DFT results

Compound & Symmetry & Case & Theory & Remark & m_e* [m₀] \\
\hline
tetragonal NaAlSiO4 & I-4, tetragonal & - & PBEsol & - & 0.48 \\
monoclinic ordered GaSe0.75S0.25 & Cm, monoclinic & sheared by +1.5% between the [010] and [100] axes & r²SCAN+D3(BJ) & doubtful & 0.39 \\
2H-BaNiO3 & P63/mmc & +1% biaxial strain in the (0001) plane & PBEsol & - & 1.35 \\
triclinic BSeS & P-1, triclinic & - & rVV10 & - & 1.74 \\